crystal  symmetry  theory  formation energy [eV/atom]
Ni₄Al₃Pt  No. 229  PET-OMat-S (machine-learned potential)  -0.56